DFT (r2SCAN) gives an O atom (neighbours Ga at 1.85 Å (which has 4 O), Ga at 1.90 Å (3 O), Zn at 2.27 Å (5 O), In at 2.36 Å (5 O); 2.69 Å from the defect) at an O vacancy (charge +1; the missing O was bonded to 2 In and 1 Ga; nearest metals Ga at 1.9 Å, In at 2.1 Å, In at 3.0 Å, Ga at 3.7 Å and Ga at 3.7 Å) in InGaZnO4 (amorphous) (remark: not checked against measurements; a learned potential made the glass; it may ionize in a larger cell; this form is never the stable one in HSE06) a Fermi contact coupling A_iso of ¹⁷O of -129 MHz, a principal value of A(¹⁷O) with the smallest magnitude of -116 MHz, an intermediate-magnitude principal value of the ¹⁷O hyperfine tensor of -116 MHz and a ¹⁷O hyperfine coupling A_zz (largest-magnitude principal value) of -156 MHz.